First-principles data

## Na2CrF4 (No. 14), O at the F position (O(F)) (3-fold site), on 1 of 16 sublattice sites
N12 results
calculated widest gap near the Fermi level: 0.576 eV
calculated gap between filled and empty levels: 0.576 eV

## TiCoAgAl (No. 99), (110) slab, 16.1 Å thick film
HSE06 hybrid DFT results
density of states within about 0.2 eV of the Fermi level: 0.480 states/eV per atom

## 24R-SiC (R3m), Cd substituting for Si (site 1 of 8), 4.17% Cd
DFT (PBEsol) results
remark: doubtful: the moment doesn't fit the electron count, so bands are partly filled on this k-mesh
net spin moment of the cell: 0.880 μB
largest spin moment on one atom: 0.108 μB

## PoSbBr (P3m1), sheet, 3 layers
TASK results
remark: doubtful
work function: 6.6 eV

## MnAgZn (No. 129), (100) slab, 6.9 Å thick film
PET-OMat-S (machine-learned potential) results
surface energy: 1.4 J/m2

## TiMnCu4In2 (P4/mmm), Zr substituting for Ti, 1 in 4
DFT (PBEsol) results
substitution energy: -0.2 eV

## cubic perovskite TlMnCl3 (Pm-3m), I substituting for Cl, 1 in 18
r2SCAN meta-GGA results
substitution energy: 1.3 eV

## TaNb6C2N5 (P-6m2), Pb substituting for Nb (site 1 of 3), 16.7% Pb
HSE06 hybrid DFT results
density of states within about 0.4 eV of the Fermi level: 0.298 states/eV per atom

## BeAg2SnTe4 (No. 121)
SOGGA results
remark: doubtful: it includes the strain energy of another functional's geometry
energy of formation: -0.1 eV/atom

## V2AgO6 (P-1), (100) surface, 13.8 Å film
r2SCAN meta-GGA results
remark: doubtful
electron affinity: 6.6 eV

## chromium antimony triselenide (No. 62), Ni at the Cr position (Ni(Cr)), on 1 of 8 sublattice sites
r2SCAN meta-GGA results
net spin moment of the cell: 22 μB
largest spin moment on one atom: 3.068 μB

## Ba2SrSn2Sb4 (No. 12), (010) slab, 5.3 Å thick film
HSE06 hybrid DFT results
remark: doubtful: this k-mesh is coarse for a metal
electron affinity: 3.0 eV